Calculated properties

With r2SCAN+rVV10, we obtain for Fm-3m Pd(111) on C2/c GdNbO4(010) (remark: this method failed a lab check: work of separation) a work of interfacial separation of 0.890 J/m2. With r2SCAN+rVV10, we obtain for cubic KBr (100) covered by half-Heusler YNiSb (110) a work of interfacial separation of 0.506 J/m2, a minimum interfacial distance of 2.61 angstrom and an interface dipole barrier of 1.90 eV. With r2SCAN+rVV10, we obtain for tetragonal Pb2ZrTiO6 (110) [perovskite (100)] covered by tetragonal BaHfN2 (001) a work of interfacial separation of 3.00 J/m2, a minimum interfacial distance of 2.04 angstrom and an interface dipole barrier of -2.69 eV. Calculations on α-CaF2 (110) covered by cubic AlP (110), coincidence cell 4 with r2SCAN+rVV10 yield a work of interfacial separation of 0.842 J/m2, a minimum interfacial distance of 1.75 angstrom and an interface dipole barrier of 2.39 eV. Calculations on Fm-3m ThN(100) on P4mm PbTiO3(100) with r2SCAN+rVV10 (remark: this method failed a lab check: work of separation) yield a work of interfacial separation of 2.36 J/m2. Calculations on cubic YN (100) covered by body-centered cubic W (100) with r2SCAN+rVV10 (remark: this method failed a lab check: work of separation) yield a work of interfacial separation of 2.51 J/m2. Calculations on CsCl-type TiTc (100) covered by tetragonal Sn (110), coincidence cell 3 with r2SCAN+rVV10 yield a work of interfacial separation of 3.27 J/m2, a minimum interfacial distance of 2.67 angstrom and an interfacial contact potential of 0.333 eV. Calculations on triclinic HfZrO4 (001) [baddeleyite (001)] covered by trigonal Ge2Sb2Te5 (0001) with r2SCAN+rVV10 yield a work of interfacial separation of 0.386 J/m2, a minimum interfacial distance of 3.00 angstrom and an interface dipole barrier of -0.345 eV. With r2SCAN+rVV10, we obtain for Cmcm ZrGe2(010) on I41/a SrMoO4(001) (remark: this method failed a lab check: work of separation) a work of interfacial separation of 1.47 J/m2. With r2SCAN+rVV10, we obtain for hexagonal Zr5Ge3 (10-10) covered by body-centered cubic Li (110) a work of interfacial separation of 1.83 J/m2, a minimum interfacial distance of 2.54 angstrom and an interfacial contact potential of -1.07 eV. With r2SCAN+rVV10, we obtain for cubic CdSe (100) covered by cubic SrTiO3 (100) a work of interfacial separation of 0.680 J/m2, a minimum interfacial distance of 2.19 angstrom and an interface dipole barrier of -1.96 eV. With r2SCAN+rVV10, we obtain for cubic Ge (111) covered by orthorhombic Cs2Se3 (110) a work of interfacial separation of 0.653 J/m2, a minimum interfacial distance of 2.48 angstrom and an interface dipole barrier of -1.95 eV. With r2SCAN+rVV10, we obtain for α-Co2Si (100) covered by cubic TaC (100) a work of interfacial separation of 4.40 J/m2, a minimum interfacial distance of 1.83 angstrom and an interfacial contact potential of -0.427 eV. Calculations on cubic AlAs (110) covered by tetragonal La2O2Te (101) with r2SCAN+rVV10 yield a work of interfacial separation of 0.368 J/m2, a minimum interfacial distance of 3.15 angstrom and an interface dipole barrier of -1.08 eV. With r2SCAN+rVV10, we obtain for face-centered cubic Th (110) covered by tetragonal Sn (100), coincidence cell 4 a work of interfacial separation of 2.37 J/m2, a minimum interfacial distance of 3.21 angstrom and an interfacial contact potential of 0.891 eV. Calculations on cuprite Cu2O (111) covered by hexagonal MoSe2 (0001) with r2SCAN+rVV10 yield a work of interfacial separation of 0.651 J/m2, a minimum interfacial distance of 2.42 angstrom and an interface dipole barrier of -0.240 eV. With r2SCAN+rVV10, we obtain for cubic TiC (100) covered by tetragonal Ti5Si4 (001) a work of interfacial separation of 3.03 J/m2, a minimum interfacial distance of 1.85 angstrom and an interfacial contact potential of -0.558 eV. With r2SCAN+rVV10, we obtain for tetragonal HgCdTe2 (001) [zincblende (100)] covered by tetragonal ZnF2 (110) a work of interfacial separation of 0.305 J/m2, a minimum interfacial distance of 2.59 angstrom and an interface dipole barrier of -0.0362 eV. Calculations on cubic TbNiSb (110) covered by orthorhombic BaB2Se6 (001) with r2SCAN+rVV10 yield a work of interfacial separation of 1.16 J/m2, a minimum interfacial distance of 2.39 angstrom and an interface dipole barrier of 0.895 eV. Calculations on bixbyite Tm2O3 (110) covered by α-Co2Si (101) with r2SCAN+rVV10 (remark: this method failed a lab check: work of separation) yield a work of interfacial separation of 1.87 J/m2. Calculations on trigonal BaMg2As2 (0001) covered by hexagonal MoSe2 (0001), coincidence cell 2 with r2SCAN+rVV10 yield a work of interfacial separation of 0.433 J/m2, a minimum interfacial distance of 2.85 angstrom and an interface dipole barrier of 0.223 eV. Calculations on orthorhombic perovskite BaTiO3 (010) covered by orthorhombic Ca2SnO4 (101) with r2SCAN+rVV10 yield a work of interfacial separation of 1.27 J/m2, a minimum interfacial distance of 1.86 angstrom and an interface dipole barrier of -0.973 eV. With r2SCAN+rVV10, we obtain for orthorhombic ZnCl2 (110) covered by orthorhombic AlGaN2 (010) [wurtzite (10-10)] a work of interfacial separation of 0.935 J/m2, a minimum interfacial distance of 1.92 angstrom and an interface dipole barrier of -0.160 eV. Calculations on cubic Ge (111) covered by trigonal MgAl2C2 (0001) with r2SCAN+rVV10 yield a work of interfacial separation of 1.50 J/m2, a minimum interfacial distance of 2.08 angstrom and an interface dipole barrier of -1.55 eV.